Computed values

Ga3Hf10Sb3 (P-62m, #189) | DFT-r2SCAN | net moment 0.00 μB/atom
Ag2GeMgO4 (I-4, #82) | DFT-HSE06 | net moment 0.00 μB/atom
Ag3Al2Rb (P6/mmm, #191) | DFT-r2SCAN | net moment 0.00 μB/atom
ordered Ga0.9375Al0.0625As0.75P0.25 (R3m, #160) | r²SCANh | net moment 0.00 μB/atom
Ca2In (Pnma, #62) | DFT-r2SCAN | net moment 0.00 μB/atom
MnSbSe4 (P2/m, #10) | r²SCAN+rVV10 | net moment 0.46 μB/atom
AgLi3Zn (R3m, #160) | DFT-r2SCAN | net moment 0.00 μB/atom
cubic Laves phase Ir2Y | DFT-r2SCAN | net moment 0.00 μB/atom
Ti3PtC2 (P63/mmc) | DFT-r2SCAN | net moment 0.00 μB/atom
Sr3Si2As4 (C2/c) | DFT-HSE06 | net moment 0.00 μB/atom
Hf3Mn8V (P3m1, #156) | DFT-r2SCAN | net moment 0.00 μB/atom
La8ZrTi7Sb8O48 (P312) | DFT-HSE06 | net moment 0.00 μB/atom